Computed values

| Compound | Space group | System | Functional | Remark | Result |
|---|---|---|---|---|---|
| IrF3 | R-3c | Li(i) defect, optimal growth conditions for forming the defect | r2SCAN with HSE06 band edges | further charges may be stable | formation energy with the Fermi level at midgap 2.64 eV |
| monoclinic Ga2O3 | - | Cr(Ga) defect, most favourable growth environment for this defect, position 4i, (x, y, z) = (0.34, 0, 0.19) | r2SCAN with HSE06 band edges | - | formation energy at the VBM for charge state +3 -2.17 eV; formation energy at the VBM for charge state +2 -2.29 eV; formation energy at the VBM for charge state +1 -1.70 eV; formation energy at the VBM for charge state 0 -0.03 eV |
| Ni5Pt(110) surface | C2/m | outermost layer half a plane of Ni, subsurface Ni, Ni and Pt | r²SCAN | - | average surface stress (f_xx + f_yy)/2 (positive in tension) 1.1 N/m |
| LaBiCu2O2S2 | P4mm | O(S) defect, 1b (0.5 0.5 0.83), allowed μ_i giving the lowest defect E_form | r2SCAN with HSE06 band edges | - | formation energy with the Fermi level at midgap 1.26 eV |
| L12 LuAl3(110) surface | - | outermost layer half a plane of Al, subsurface LuAl | r²SCAN | - | surface energy σ 1.55 J/m2 |
| Bi2S2.25Se0.75 | Pnma | randomly mixed alloy | r2SCAN+rVV10 | - | ΔE_f -0.44 eV per atom |
| ordered Sn0.5Ge0.5Se | Pmc2_1 | - | r2SCAN+rVV10 | - | calculated monolayer band gap 1.35 eV; calculated monolayer direct band gap 1.73 eV; calculated E_g (monolayer, with SOC) 1.31 eV |
| tetragonal YNbO4 | - | V(Y) defect | r2SCAN with HSE06 band edges | further charges may be stable | (2−/3−) defect level above the top of the valence band 1.30 eV; (2−/3−) defect level below the bottom of the conduction band 4.15 eV |
| K3Ge(OH)S3·H2O | P-1 | N(O) defect, Wyck. 2i, x/a = 0.46, y/b = 0.51, z/c = 0.21 | r2SCAN with HSE06 band edges | - | (1+/1−) defect level above the top of the valence band 1.77 eV; (1+/1−) defect level below the bottom of the conduction band 2.51 eV |
| La6IrO12 | R-3 | (10-11) surface, ending in O over LaO | r²SCAN | - | surface energy σ 1.16 J/m2 |
| Y2Mo3Si4(001) surface | P2_1/c | outermost layer Mo, subsurface Y | r²SCAN | - | work function φ 3.48 eV |
| SrLaZn2Si2(0001) surface | P-3m1 | outermost layer half a plane of Sr, subsurface ZnSi | r²SCAN | - | work function φ 2.33 eV |
| Ag(AsF6)F(010) surface | Pnma | outermost layer 2 F, subsurface AgAsF3, from the bulk band edges | r²SCAN | - | CBM depth below vacuum 8.02 eV |
| HfV2O7 | Pa-3 | interstitial O | HSE | - | (2+/1+) defect level above the top of the valence band 0.59 eV; (2+/1+) defect level below the bottom of the conduction band 3.56 eV; (1+/0) defect level above the top of the valence band 1.62 eV; (1+/0) defect level below the bottom of the conduction band 2.53 eV; (0/2−) defect level above the top of the valence band 2.49 eV; (0/2−) defect level below the bottom of the conduction band 1.65 eV |
| monoclinic ZrO2 | P21/c | - | r2SCAN with HSE06 band edges | - | p-type pinning energy E_pin(p) − E_VBM 1.10 eV; E_C − E_F at the n-type dopability limit -0.38 eV |
| Hg2(H4TeO6)(H6TeO6)·2H2O(-111) surface | P-1 | outermost layer H, subsurface H, O and H2O2, from the bulk band edges | r2SCAN+rVV10 | - | VBM depth below vacuum 6.96 eV |
| Fe2NiPdN(001) surface | P4/mmm | outermost layer NiPd, subsurface Fe2N and, on the other side, outermost layer Fe2N, subsurface NiPd | r²SCAN | - | average surface energy 1.80 J/m2; mean direction-averaged surface stress (tensile positive) 2.0 N/m |
| SnSiS3(010) surface | P2_1/c | outermost layer Sn, subsurface S and S, from the bulk band edges | HSE | - | CBM depth below vacuum 2.79 eV |
| (In0.25Rh0.75)2O3 | R-3c | randomly mixed alloy | r²SCAN | - | ΔE_f -1.08 eV per atom |
| 2H-WS2 | - | O(S)–O(S) | HSE | - | pair binding energy (energy cost of separating the pair) for Fermi level at the valence band maximum 0.22 eV; pair binding energy (energy cost of separating the pair) for Fermi level in the middle of the gap 0.22 eV; pair binding energy (energy cost of separating the pair) for Fermi level at the conduction band minimum 0.22 eV; pair binding energy (energy cost of separating the pair) for neutral pair from neutral constituents 0.22 eV |
| Co2GaGe2 | P-3m1 | (01-11) surface, ending in Ge over Co | r²SCAN | - | displacement of surface germanium atoms away from the middle of the slab -0.18 Å |
| La3RhO6(21-34) surface | R-3 | outermost layer La3RhO6, subsurface La3RhO6, from the bulk band edges | r²SCAN | - | CBM depth below vacuum 1.54 eV |
| Ba2SrAs4 | Fdd2 | Te on As's site, site 16b at 0.09 0.33 1.0 | r2SCAN+rVV10 with HSE06 band edges | - | unpaired-spin count for q = +1 0.00; unpaired-spin count for q = 0 1; unpaired-spin count for q = -1 0.00 |
| FeCo(110) surface | Fd-3m | outermost layer FeCo, subsurface FeCo | r²SCAN | - | work function φ 4.85 eV |
| ordered ZnTe0.5Se0.5 | Cm | N(Te) defect, 2a site at x = 0.43, y = 0, z = 0.8, growth conditions giving the lowest defect formation energy | r2SCAN+rVV10 with HSE06 band edges | - | formation energy at the VBM for charge state 0 2.60 eV; formation energy at the VBM for charge state -1 2.65 eV |
| CaSeO4(010) surface | Cmce | outermost layer O, subsurface CaSeO2 | r²SCAN | - | surface energy σ 0.32 J/m2 |
| HfO2 | Pca2_1 | Ta(Hf)–H(i) | HSE | some electrons of Ta_Hf–H_i(-6) may be the host's own; Ta_Hf–H_i(-6) may not be converged; some electrons of Ta_Hf(-5) may be the host's own; Ta_Hf(-5) may not be converged | pair binding energy (energy cost of separating the pair) for Ta(Hf)^5- + H(i)^1- -> (Ta(Hf)–H(i))^6- 0.08 eV |
| C2H5KN3O3PS2 | P-1 | (001) surface, ending in H over HS, from the bulk band edges | r2SCAN+rVV10 | - | VBM depth below vacuum 5.77 eV |
| AlF3 | P4/mbm | (110) surface, ending in 2 F (out of 3 F) over F (out of 3 F) and Al2F2, from the bulk band edges | HSE | - | CBM depth below vacuum 4.29 eV |
| TiNi0.25Cu0.75Si | Pnma | random alloy | r²SCAN | - | ΔE_f -0.64 eV per atom |
| HfNb5C4(20-1) surface | C2/m | outermost layer half a plane of Nb, subsurface Nb and 2 C | r²SCAN | - | work function φ 3.58 eV |
| Y3GaS6 | Cmc2_1 | vanadium atom occupying a Ga lattice site | r2SCAN with HSE06 band edges | - | unpaired-spin count for q = +2 0.00; unpaired-spin count for q = +1 1; unpaired-spin count for q = 0 2; unpaired-spin count for q = -1 3 |